HSE06-D3(BJ)//r²SCAN+rVV10 gives the etch step (*Ge)3Ge(NH2) + HCl(g) → (*Ge)2GeCl(NH2) + *GeH (HCl breaking the Ge-Ge back bond) on Ge(111):H with one H per top Ge (surface area of 1.25 nm² per cell) (remark: not checked against measurements) a reaction energy from the separated reactants to the product of 0.33 eV.

r²SCAN+rVV10 predicts that the band of the antisymmetric Ru-N stretch of NH2 bonded to two Ru (2 modes per cell) at the reacting site after the step N2H4 → NH2* + NH2* (N2H4 dissociates at its N-N bond) on clean (0001) surface of ruthenium (in-plane cell area of 1.0 nm²) (remark: such values missed their lab check in r2SCAN+rVV10; the product may have lower forms) has a min. harmonic freq. in the band of 331 1/cm and a harmonic frequency ω of the band's highest-frequency mode of 338 1/cm.

harmonic transition-state theory on RPBE//rev-vdW-DF2 gives the reaction HfH(NH2)CpCl2* → Hf(NH2)CpCl2* + H* on Hf/N-terminated HfN(100) a base-10 logarithm of the forward reaction rate constant in s⁻¹ at 200 °C of 2.9, a base-10 logarithm of the forward reaction rate constant in s⁻¹ at 300 °C of 4.6, a base-10 logarithm of the forward reaction rate constant in s⁻¹ at 400 °C of 5.9 and a lg(k_rev/s⁻¹) at 300 °C, site-normalised, unit coverages of 8.7.

LAK on r²SCAN geometries predicts that an O atom (bonded to 2 Ga and 1 Zn; 2.74 Å from the defect) at an O vacancy (charge 0; the missing O was bonded to 2 Ga and 1 Zn; nearest metals Ga at 1.6 Å, Ga at 1.9 Å, Zn at 2.6 Å, Ga at 3.0 Å and Ga at 3.1 Å) in amorphous 1:2:1 indium-gallium-zinc oxide (remark: such values missed their lab check; a learned potential made the glass) has a nuclear quadrupole coupling constant C_Q of ¹⁷O of 5.34 MHz.

DD-PBE0 on HSE06 geometries predicts that the Zn_Ga–Mg_Ga pair in β-gallium(III) oxide (C2/m) (charge -1, spin 1/2, on the Ga site with 4 O at a mean 1.84 Å and the Ga site with 6 O at a mean 2.00 Å, about C1 symmetry, nucleus: Ga with 6 O at 1.94 to 2.10 Å, 3.4 Å from the atom with the most spin) (remark: the isotropic part lacks core polarization) has an isotropic hf interaction constant a of ⁶⁹Ga of -10.3 MHz and a dipolar hyperfine coupling T(⁶⁹Ga) (A∥ = A_iso + 2T) of 0.41 MHz.

DFT-HSE06 gives interstitial H (charge 0; as H on metal; nearest metals Zn at 1.8 Å, Zn at 1.8 Å, Zn at 2.7 Å, Zn at 2.9 Å and Zn at 2.9 Å) in gallium zinc oxide (amorphous, 1 Ga per 5 Zn) (remark: not checked against measurements; a learned potential made the glass) an E(q) − ½[E(q−1) + E(q+1)], positive when this form is never stable, hydride only at -1 of 1.94 eV.

DFT-r2SCAN gives a Zn atom (bonded to 4 O; 3.89 Å from the defect) at an O vacancy holding one H (charge +1; as H on metal; the missing O was bonded to 1 Ga and 2 Zn; nearest metals Ga at 1.7 Å, Zn at 1.9 Å, Zn at 3.3 Å, Zn at 3.3 Å and Ga at 3.3 Å) in amorphous Ga-Zn oxide (Ga:Zn = 1:2) (remark: such values missed their lab check; a learned potential made the glass) an electric quadrupole interaction constant C_Q(⁶⁷Zn) of 21.9 MHz and an EFG asymmetry parameter η of 0.34.

harmonic transition-state theory on rev-vdW-DF2 predicts that the formation of SiBr₃* and Cl* from adsorbed SiBr₃Cl on (010)-oriented ScSi with Sc/Si surface termination (Miller indices for c < a < b) (remark: this method missed its lab check on barriers; the path may rise further; it probably has a faster way to split; only an estimate, as no saddle converged; further bonds break past the saddle) has a base-10 logarithm of the forward reaction rate constant in s⁻¹ at 200 °C of 12.2, a base-10 logarithm of the forward reaction rate constant in s⁻¹ at 300 °C of 12.2, a base-10 logarithm of the forward reaction rate constant in s⁻¹ at 400 °C of 12.2, a lg(k_rev/s⁻¹) at 300 °C, site-normalised, unit coverages of 0.9 and a reactive sticking coefficient at 300 °C (log10) of 0.0.

rev-vdW-DF2 predicts that near-surface diffusion of N away from the bulk in Si/Ti-terminated TiSi(210) (axes b < c < a, 1.0 N atoms/nm², from its most stable site up to 2.15 Å deep to that on the surface) (remark: not checked against measurements; a lower route may have been missed) has an overall activation barrier E_a (not ZPE-corrected) of 0.68 eV, a zero-point energy correction to the barrier of -0.03 eV and a pre-exp. factor (300 °C) of 8.5e+12 s⁻¹.

rev-vdW-DF2 predicts that Hf in place of one Ni atom in the top plane of the ferromagnetic Ni(111) surface has a height of the hafnium atom over the uppermost atoms of the pristine surface of 0.36 Å, a Hf displacement from the ideal lattice site of 0.36 Å, a distance from the hafnium atom to its nearest nickel neighbor of 2.53 Å, a partial charge on Hf from Bader analysis of 1.34 e, a change in slab magnetic moment of -3.6 μ_B and a maximum host-atom displacement Δr_max of 0.05 Å.

B2GP-PLYP-D3(BJ)//ωB97X-D3(BJ) predicts that the gas-phase dissociative ionization e⁻ + TeH(NHtBu) → TeH + NHtBu⁺ (rearranged) + 2 e⁻ (remark: not checked against measurements) has a thermochemical threshold at 0 K of 6.86 eV.

DFT-PBEsol gives palladium monosilicide (PdSi) (Pnma) (MnP structure with b < a < c, under uniaxial tensile stress in the [010] direction) (remark: the same calculation in r2SCAN missed its lab check; in r2SCAN an instability sets in before the peak) a theoretical tensile strength, taken at the first true-stress peak of 13.3 GPa.

r²SCAN on HSE06 geometries gives W_Ga in wurtzite gallium(III) nitride (P6₃mc) (charge +2, spin 1/2, about Cs symmetry, nucleus: N with 1 W at 1.93 Å and 3 Ga at 2.01 to 2.03 Å, 1.93 Å from the atom with the most spin) (remark: in a test radical the isotropic part was over 25% off the all-electron value) an isotropic part of the nitrogen-14 hyperfine tensor of -0.08 MHz and a dipolar hyperfine coupling T of ¹⁴N (A∥ = A_iso + 2T) of 2.13 MHz.

PBEsol on r²SCAN geometries gives Sn_Nb in Nb₄N₃ (I4/mmm) (lowest-energy inequivalent site, rich limits bounded by the elemental phases or spontaneous vacancy formation, competing compounds not considered) (remark: not checked against measurements) a solution energy of Sn under Nb-rich conditions, relative to bulk Sn of 4.32 eV and a solution energy of Sn under N-rich conditions, relative to bulk Sn of 2.28 eV.

DFT-r2SCAN predicts that Mo_Al in wurtzite aluminum nitride (M_tot = 4 μ_B at q = -1, M_tot = 5 μ_B at q = -2) has a generalized coordinate change ΔQ, charge states -1/-2 of 3.50 amu^½ Å and a largest atomic displacement between the -1 and -2 charge states of 0.31 Å.

DFT-r2SCAN predicts that La+W co-substituted ZrO₂ with the tetragonal P42/nmc structure (cation-site fractions: 6.25% La, 3.12% W) (σ = 0, single SQS configuration, Zr₂₉La₂WO₆₄) (remark: the same calculation in r2SCAN+rVV10 missed its lab check) has a relative energy with respect to the ferroelectric Pca2_1 phase of -5.2 meV per formula unit.

ωB97M-V/SMD//B3LYP-D4 gives Si–O scission in SiO₂ by F⁻(aq) with NH₄⁺(aq) (cluster model: Si(OSiH₃)₃-OSiH₃) (with 3 extra water molecules treated explicitly, 1 mol L⁻¹ preassembled etchant, via an associative pathway) (remark: this method missed its lab check) a ΔG‡ at 25 °C (maximum rise in G from the reactants or any prior minimum) of 78.2 kJ/mol and a common logarithm of the transition-state theory (TST) rate per bond per second with 1 molar pre-associated etchant at 25 °C of -0.9.

RPBE//rev-vdW-DF2 predicts that the reaction CH3CH(CH3)CH3* → CH3CH(CH2)CH3* + H* on Al-terminated γ-TiAl(110) precovered with 4.4 Al(CH3) per nm² (in-plane cell area 1.37 nm²) has a transition-state energy relative to the separately adsorbed products of 0.93 eV, an E_TS − E(gas-phase reactant) of 2.64 eV and a transition-state destabilisation relative to the clean surface, both energies referenced to the gas (positive = less stable) of 0.68 eV.

DFT-HSE06 predicts that the F_O–B_Mg pair in magnesia (MgO) (Fm3̄m) (charge -1, spin 1/2, about Cs symmetry, nucleus: O with 5 Mg at 1.98 to 2.06 Å, 3.24 Å from the atom with the most spin) has an atomic p spin population ρ_p (PAW sphere) of 0.005 electrons.

DFT-r2SCAN gives polar orthorhombic (Pca21) ZrO2 with Al on 12.5% of the cation sites and compensating vacancies on 3.12% of the O sites (clamped to the polar phase's (001) plane at 0% biaxial strain, in its own lowest orientation, one quasi-random Zr28Al4O62 cell) (remark: not checked against measurements; the best-oriented polar phase is strongly distorted) an energy difference with respect to the film in the monoclinic phase of 24.5 meV per formula unit.

RPBE//r²SCAN+rVV10 gives the etch reaction MnCl2(s) + 2 H(Me2amd)(g) → Mn(Me2amd)2(g) + 2 HCl(g) (Me2amd = N,N'-dimethylacetamidinate) of bulk solid phase of MnCl₂ (R-3m) (remark: only r2SCAN+rVV10 has a lab check's verdict) an energy change of the overall reaction per etched atom of 2.17 eV.

ωB97M-V/C-PCM//B3LYP-D4 gives the aqueous cleavage of the Si-O bond of SiF3-OSiH3 (a cluster model of SiO2) by OH⁻ (4 further explicit waters, etchant at 1 mol/L, associative path) (remark: this method missed its lab check; the change with temperature is unreliable) a lg(k/s⁻¹) per bond from Eyring theory at 80 °C and c(etchant) = 1 mol/L of 2.7.

DFT-r2SCAN gives Fe migration by the vacancy mechanism in IrO2 (P42/mnm) (on Ir's site, paired with a vacancy of Ir) (remark: this method missed its lab check; a saddle isn't fully relaxed; a lower path may be missing) an activation energy of diffusion at a fixed vacancy concentration of 4.91 eV.

PBE0-D3(BJ)/SMD//B3LYP-D4 gives the aqueous oxidation of the Si-Si bond of Si(OH)3-SiH2PH2 (a cluster model of phosphorus-doped silicon) by H2O2 (3 extra explicit H2O, [etchant] = 1 M, multistep oxidation pathway) (remark: this method missed its lab check; in ωB97M-V/SMD it lies below a neighboring minimum, so is no barrier from that side) a Gibbs free energy of the second transition state (H transfer) relative to the separated reactants at 25 °C of 58.9 kJ/mol.